Computed values

Q: What does LDA give for Mo5Fe3 (Cmmm)?
A: The net magnetization is 0.66 μB per atom.